Calculated properties

PBE0-D3(BJ)//ωB97X-D3(BJ) gives the gas-phase dissociative ionization e⁻ + AlH2(SMe) → AlH2 + SMe⁺ + 2 e⁻ (remark: not checked against measurements) a thermochemical threshold Eth(0 K) of 12.87 eV.

B2GP-PLYP-D3(BJ)//ωB97X-D3(BJ) predicts that Cl atom loss on electron ionization of gaseous Hf(SiCl3)Cl3 leaving a rearranged Hf(SiCl3)Cl2⁺ cation and 2 free electrons (remark: not checked against measurements) has a thermochemical threshold Eth(0 K) of 11.41 eV.

CCSD(T)//ωB97X-D3(BJ) gives the gas-phase ion-pair formation e⁻ + In(SiH3)2 → In(SiH3)⁺ + SiH3⁻ + e⁻ (remark: not checked against measurements) a thermochemical threshold Eth(0 K) of 7.00 eV.

B2GP-PLYP-D3(BJ)//ωB97X-D3(BJ) gives the gas-phase dissociative ionization e⁻ + Si(OMe) → Si + OCH3⁺ (rearranged) + 2 e⁻ (remark: not checked against measurements) a thermochemical threshold Eth(0 K) of 11.72 eV.

PBE0-D3(BJ)//ωB97X-D3(BJ) gives the gas-phase DEA reaction SiOClBr + e⁻ → SiClBr + O⁻ (remark: not checked against measurements) a thermochemical threshold Eth(0 K) of 3.96 eV.

ωB97M-V//ωB97X-D3(BJ) predicts that the gas-phase dissociative electron attachment e⁻ + Nb(NtBu)Cl3 → NbCl3 + NtBu⁻ (remark: not checked against measurements; the double hybrid and the other functionals disagree) has a thermochemical threshold Eth(0 K) of 5.18 eV.

ωB97M-V//ωB97X-D3(BJ) predicts that the gas-phase dissociative ionization e⁻ + Al(acac) → Al⁺ + acac + 2 e⁻ (acac: acetylacetonato) (remark: not checked against measurements) has a thermochemical threshold Eth(0 K) of 10.87 eV.

CCSD(T)//ωB97X-D3(BJ) predicts that the gas-phase dissociative ionization e⁻ + Ga(NMe2) → Ga⁺ + NMe2 + 2 e⁻ (remark: not checked against measurements) has a thermochemical threshold Eth(0 K) of 9.16 eV.